Calculated properties

ordered Hf0.125Ti0.875O2 (space group #1), +2% axial strain along [001] at fixed cross-section
functional: HSEsol
computed band gap: 3.87 eV

TiTaPt2AlCu3 (space group Pmm2), -3% biaxial strain in the (001) plane
functional: hybrid DFT (HSE06)
computed band gap: 0.00 eV

CuHfNS (space group #166)
functional: TASK
computed band gap: 1.51 eV

Cd2MoWO8 (space group I-4)
functional: B1WC
computed band gap: 4.04 eV

Mg5Ni3O8 (space group #166), ↑↑↓ spin order
functional: B3LYP
computed band gap: 4.63 eV

ordered AuTe0.5S0.5 (space group #36)
functional: DFT (PBEsol)
computed band gap: 0.00 eV

ScInSeTe2 (space group #166), R-3m configuration, 0% heteroatomic pairs
functional: GAM
computed band gap: 0.00 eV

Sr2LuBiO6 (space group C2/m)
functional: HSEsol
computed band gap: 3.42 eV

ZrS2 (zirconium disulfide) (space group #166)
functional: vdW-DF-cx
computed band gap: 0.77 eV
measured: ZrS2 (phase not stated): band gap = 1.68 eV (indirect)

ordered GaTe0.25Se0.75 (space group #8)
functional: HSE06+D3
computed band gap: 1.64 eV

In3Ga4P6As (space group R3m)
functional: DFT (r2SCAN)
computed band gap: 1.06 eV

Mn2NiSn3 (space group #65)
functional: hybrid DFT (HSE06)
computed band gap: 0.00 eV

Sc2AlBN4 (space group #6), lattice fixed to that of Ga2AlBN4
functional: DFT-LDA
computed band gap: 1.92 eV

ZrGeO4 (zirconium germanate) (space group #141)
functional: DFT (PBEsol)
computed band gap: 4.27 eV

La2ScInO6 (space group #14), at p = 6 GPa
functional: hybrid DFT (HSE06)
computed band gap: 5.53 eV

Bi2Sn3Sb6 (space group #160), at p = 2 GPa
functional: hybrid DFT (HSE06)
computed band gap: 0.00 eV

CaZrTi2O7 (space group #5)
functional: optB86b-vdW
computed band gap: 3.72 eV

ZrTaMo6 (space group Amm2)
functional: hybrid DFT (HSE06)
computed band gap: 0.00 eV

Ir4Pd5 (space group #139)
functional: DFT (PBEsol)
computed band gap: 0.00 eV

ordered NaAuSe0.5S2.5 (space group #5)
functional: DFT-LDA
computed band gap: 1.26 eV

B4N2PBi (space group #8)
functional: vdW-DF-cx
computed band gap: 0.00 eV

Cu3Au-type Pt3In, uniaxially strained by +0.8% along [110]
functional: OFR2
computed band gap: 0.00 eV
measured: unstrained Pt3In (Cu3Au type, Pm-3m): band gap = 0 eV (a metal, no gap)

AlGaNAs (space group Pmm2), Pmm2 order with 67% unlike pairs
functional: DFT (PBEsol)
computed band gap: 0.00 eV

YHCl2 (space group #194), uniaxially strained by +0.5% along [1-100]
functional: HSE06+D3(BJ)
computed band gap: 5.32 eV

ordered Sn0.4Si0.2Ge0.4 (space group #160), biaxially strained by -1.2% in the (0001) plane
functional: DFT (r2SCAN)
computed band gap: 0.00 eV

CaSc2O4 (calcium scandate) (space group #62), under +3.6% shear between [100] and [010]
functional: hybrid DFT (HSE06)
computed band gap: 5.22 eV

TiNi5 (space group #194)
functional: optB86b-vdW
computed band gap: 0.00 eV

ordered Hf2.5Ti1.5W3 (space group #6)
functional: DFT (r2SCAN)
computed band gap: 0.00 eV

Cu2CoGeTe4 (space group #121)
functional: WC
remark: not the ground state
computed band gap: 0.00 eV

Sn2GeS6 (space group #148), at p = 1 GPa
functional: rev-vdW-DF2
computed band gap: 0.86 eV

Ti2NbTe4 (space group C2/m)
functional: hybrid DFT (HSE06)
computed band gap: 0.00 eV

PuBr3 (plutonium tribromide), two-dimensional (2D) nanosheet
functional: hybrid DFT (HSE06)
remark: doubtful
computed band gap: 2.68 eV